Simulation summary

DFT-r2SCAN gives Ta2Si in I4/mcm a total magnetic moment per atom of 0.00 μB/atom.
r²SCAN+rVV10 with HSE06 band edges gives F-43m ZnS(110) on P4/nmm LaSF(001) a valence band offset ΔE_v (positive if lower in the substrate) of 0.741 eV and a conduction band offset ΔE_c (positive if lower in the substrate) of 1.79 eV.
DFT-r2SCAN gives Mn3Co4Al in Im-3m an E_form of -0.23 eV/atom.
r²SCAN+rVV10 predicts that a TiO2 (100) [P4_2/mnm]/zircon-type HfSiO4 (110) stack, fit 2 has a work of separation of 2.05 J/m², a shortest film–substrate distance of 1.95 Å and an interfacial dipole of -0.268 eV.
r²SCAN+rVV10 gives Fd-3m Si(111) on P-3m1 Pr2O3(01-11), fit 3 a work of separation of 2.22 J/m², a shortest film–substrate distance of 1.69 Å and an interfacial dipole of 1.99 eV.
r²SCAN+rVV10 gives a CsCl-type TmTl (110)/pyrochlore Gd2Ti2O7 (110) stack a shortest film–substrate distance of 2.10 Å and an interfacial dipole of 1.06 eV.
r²SCAN+rVV10 predicts that an α-Al (100)/tetragonal InGaAs2 (112) [zincblende (110)] stack has a shortest film–substrate distance of 2.48 Å and an interfacial dipole of -0.0303 eV.
r²SCAN+rVV10 with HSE06 band edges predicts that the fcc Pt (100)/orthorhombic CaTiO3 (010) interface (remark: this method failed a lab check: a barrier's change between two metals on one substrate) has a Φ_Bn of 1.16 eV and a Φ_Bp of 2.77 eV.